Formula & Space group & Theory & Result \\
\hline
monoclinic BaAsSe$_{2}$ & C2 & r²SCAN+rVV10 & electron occupation of the 5p subshell per barium atom 6.0; barium 5p band centre (filled states only, valence band top at zero) -12.69 eV; electron occupation of the 4s subshell per arsenic atom 1.8; arsenic 4s band centre (filled states only, valence band top at zero) -10.32 eV; electron occupation of the 4p subshell per arsenic atom 3.1; electron occupation of the 4p subshell per selenium atom 4.8 \\
rhombohedral Ir$_{3}$Ti$_{2}$Mg$_{2}$ & R$\bar{3}$m & r²SCAN & average volume per atom 17 A^3/atom \\
triclinic C$_{8}$H$_{9}$ClN$_{4}$O & P$\bar{1}$ & r²SCAN+rVV10 & electron density-of-states effective mass 3.0 m0; effective conduction band density of states (300 K) 1.3e+20 per cm³; energy separation between the two lowest conduction bands 0.19 eV; hole effective mass 7.9 m0; valence-band density-of-states effective mass 7.1 m0; hole effective density of states (Nv) at 300 K 4.8e+20 per cm³ \\
tetragonal MgK$_{2}$H$_{4}$ & I4/mmm & r²SCAN & hydrostatic pressure coefficient of the energy gap 91.5 meV/GPa; computed band-gap deformation potential dE_g/d ln V -2.23 eV; computed a$_{V}$ (lowest direct gap) -1.27 eV; modulus of hydrostatic compression 24.3 GPa \\
GaAlS3 & C2/m & r²SCAN+rVV10 & effective electron mass in the b direction 0.56 m0; electron mass 6° off the a-axis 1.2 m0; conduction-band effective mass at 6° from the normal to the (001) plane 5.3 m0 \\
monoclinic SrPuO$_{8}$Te$_{2}$ & C2/m & r²SCAN+rVV10 & valence band edge splitting ΔE$_{v}$ between spin channels 0.38 eV; opposite-spin conduction band edge above the CBM 0.44 eV \\
tetragonal GaNb$_{4}$Si & P4/mcc & r²SCAN & L* value 79; a* coordinate in CIELAB color space 1; color parameter b* 0.00; CIE 1976 a,b chroma 1 \\
rhombohedral Ce$_{3}$NaRb$_{4}$S$_{8}$ & R$\bar{3}$m & r²SCAN+rVV10 & avg. Bader charge (Rb) 0.80 e; avg. Bader charge (Na) 0.86 e; avg. Bader charge (Ce) 1.97 e; avg. Bader charge (S) -1.24 e \\
monoclinic TlKF$_{2}$ & P2$_{1}$/m & r²SCAN & average volume per atom 20 A^3/atom \\
monoclinic PtPd$_{3}$Te & C2/m & r²SCAN & density of states at the Fermi level with spin-orbit coupling 0.60 per eV per atom \\
rhombohedral MoInBa$_{2}$O$_{6}$ & R$\bar{3}$m & r²SCAN+U & electron mass m* in the basal (ab) plane 7.0 m0; effective mass of electrons along the crystallographic c axis 11 m0 \\
monoclinic Al$_{2}$GaInS$_{6}$ & C2/c & HSE & computed band gap 2.4 eV \\